DFT results

Compound	System	Method	Remark	Result
amorphous SiO2 with 4.1 OH per nm²	reaction [C7H17NO2Si]H* + MoCl5 → [C7H17NO2Si]MoCl4* + HCl at a full inhibitor layer of (3-aminopropyl)triethoxysilane (bound by APTES + H* → SiC7H18NO2* + C2H6O; 1.4 per nm²), 1.45 nm² cell, gas at 10 Pa	transition-state theory on rev-vdW-DF2//r2SCAN+rVV10	not checked against measurements; an unconfirmed saddle; one patch of a glass that a learned potential made; the slab has a lower form; with estimated vibrations	activation energy for reaction out of the adsorbed state from the Arrhenius equation at 400 °C 0.35 eV; log10[k(400 °C)/s⁻¹] for the adsorbed precursor state reacting 10.1; base-10 logarithm of the reverse rate coefficient in s⁻¹ at 400 °C 9.1; log10 of the reaction probability at 400 °C -2.9
a-Si3N4 slab terminated by NH2 (4.3 nm⁻²) and NH (4.3 nm⁻²)	reaction [CH3O3S]* + HfCl4 → Cl* + [CH3O3S]HfCl3 at a full inhibitor layer of methanesulfonic acid (bound by MeSO3H + NH2* → CH3SO3* + NH3; 3.4 per nm²), A = 1.16 nm², P = 10 Pa	transition-state theory on rev-vdW-DF2//r2SCAN+rVV10	not checked against measurements; from a constrained structure, not a true saddle; its edge-sharing tetrahedra may be unusually reactive; one patch of a glass that a learned potential made; the slab has a lower form; with estimated vibrations	activation energy for reaction out of the adsorbed state from the Arrhenius equation at 250 °C 1.93 eV; log10[k(250 °C)/s⁻¹] for the adsorbed precursor state reacting -5.5; base-10 logarithm of the reverse rate coefficient in s⁻¹ at 250 °C 1.5; log10 of the reaction probability at 250 °C -12.4